Computed values

1. monoclinic AlIn4GaP4As2 (space group Cm): LDA (remark: doubtful: it includes the strain energy of another functional's geometry) energy of mixing from In5GaP4As2 and Al5GaP4As2 in the Cm structure 14.57 meV/atom